DFT results

Cu₂P₃Y₂ (space group P1̄, no. 2), neutral antisite P on the Cu sublattice (site 2 of 2), 28-atom cell by r²SCAN => average displacement of first-nearest-neighbor atoms away from the defect site 0.143 Å, displacement d_max of the most displaced host atom 0.378 Å
Tl2CN2 (space group P-1), neutral Tl vacancy (site 2 of 3), 30-atom cell by r²SCAN => average displacement of first-nearest-neighbor atoms away from the defect site 0.262 Å, displacement d_max of the most displaced host atom 0.418 Å
AlLa₁₄Y (space group P4/mmm, no. 123), neutral La monovacancy (site 1 of 5), 32-atom cell by r²SCAN => average displacement of first-nearest-neighbor atoms away from the defect site 0.004 Å, displacement d_max of the most displaced host atom 0.266 Å
GePd₅RuSi₂ (space group Amm2, no. 38), neutral antisite Ge on the Pd sublattice (site 3 of 3), 36-atom cell by r²SCAN => average displacement of first-nearest-neighbor atoms away from the defect site -0.047 Å, displacement d_max of the most displaced host atom 0.482 Å
Mo₁₅Nb (space group Pm3̄m, no. 221), neutral antisite Nb on the Mo sublattice (site 2 of 4), 32-atom cell by r²SCAN => average displacement of first-nearest-neighbor atoms away from the defect site 0.021 Å, displacement d_max of the most displaced host atom 0.021 Å
BaCrO₇P₂ (space group P1̄, no. 2), neutral O monovacancy (site 6 of 7), 44-atom cell by HSE => average displacement of first-nearest-neighbor atoms away from the defect site -0.332 Å, displacement d_max of the most displaced host atom 0.544 Å
ordered In₀.₈₇₅Al₀.₁₂₅P (space group Fmm2, no. 42), neutral In monovacancy (site 3 of 3), 32-atom cell by r²SCAN => average displacement of first-nearest-neighbor atoms away from the defect site -0.217 Å, displacement d_max of the most displaced host atom 0.247 Å
BrLuS (space group Pmmn, no. 59), neutral S monovacancy, 24-atom cell by r2SCAN+D3(BJ) => average displacement of first-nearest-neighbor atoms away from the defect site -0.038 Å, displacement d_max of the most displaced host atom 0.100 Å
C₄CrTaZr₂ (space group Cmmm, no. 65), neutral Cr monovacancy, 32-atom cell by r²SCAN => average displacement of first-nearest-neighbor atoms away from the defect site 0.142 Å, displacement d_max of the most displaced host atom 0.342 Å
Hf2Ta3Mo3C8 (space group P1), neutral Ta-on-Hf antisite (site 1 of 2), 32-atom cell by r²SCAN => average displacement of first-nearest-neighbor atoms away from the defect site -0.047 Å
YZnZr₂ (space group P4mm, no. 99), neutral Zr monovacancy (next to 1 Y, 4 Zn and 8 Zr), 32-atom cell by r²SCAN => average displacement of first-nearest-neighbor atoms away from the defect site -0.070 Å, displacement d_max of the most displaced host atom 0.419 Å
ordered Ta₀.₂₅Nb₀.₇₅N (space group Amm2, no. 38), neutral N monovacancy (next to 4 Nb and 2 Ta), 24-atom cell by r²SCAN => average displacement of first-nearest-neighbor atoms away from the defect site 0.017 Å, displacement d_max of the most displaced host atom 0.024 Å
Ba₂Se₃ (space group Cmc2₁, no. 36), neutral Ba monovacancy, 30-atom cell by HSE => average displacement of first-nearest-neighbor atoms away from the defect site 0.181 Å, displacement d_max of the most displaced host atom 0.953 Å
IrLa₄PdTe₂ (space group P2/m, no. 10), neutral Ir monovacancy, 32-atom cell by r²SCAN => average displacement of first-nearest-neighbor atoms away from the defect site 0.178 Å, displacement d_max of the most displaced host atom 0.202 Å
ordered HgS₀.₂₅Se₀.₂₅Te₀.₅ (space group I4̄2m, no. 121), neutral antisite Hg on the S sublattice, 32-atom cell by r²SCAN => average displacement of first-nearest-neighbor atoms away from the defect site 0.209 Å, displacement d_max of the most displaced host atom 0.266 Å
C₄Nb₃Ti₅ (space group Cm, no. 8), neutral Ti monovacancy (site 1 of 4), 24-atom cell by r²SCAN => average displacement of first-nearest-neighbor atoms away from the defect site 0.062 Å, displacement d_max of the most displaced host atom 0.101 Å